Simulation summary

compound	space group	system	theory	remark	result
Pb4SnTe5	R-3m	-1% biaxial strain parallel to (0001)	GGA-PBEsol	-	volume 32.6 Å³ per atom
MgCd4S5	R3m	-2.4% biaxial strain parallel to (11-20)	r²SCAN	without LO-TO splitting	top optical phonon 382 cm⁻¹
Mg2Sc6N	Fm-3m	-	r²SCAN	-	volume 21.2 Å³ per atom
Ba2TiSnSe6	Fm-3m	-	LDA	doubtful	density of states within about 0.2 eV of the Fermi level 0.383 states/eV per atom
ZrZnCoAl	F-43m	-	r²SCAN	-	density 6.846 g/cm³; mean distance to the nearest neighbour 2.673 Å; lattice constant a 6.174 Å; mean distance from the Zn site to its 8 nearest neighbours 2.673 Å
MgCdZn2O4	I-4m2	+3% biaxial strain in (001), no Poisson relaxation	MACE-MPA-0 (machine-learned potential)	-	energy relative to the unstrained cell 17.18 meV/atom; mean in-plane stress, positive in tension 7.694 GPa
InSCl	P21/m	-	TASK	-	computed smallest direct gap 3.752 eV
Hf2Sn	P63/mmc	-	MS0	doubtful	density of states within about 0.2 eV of the Fermi level 0.393 states/eV per atom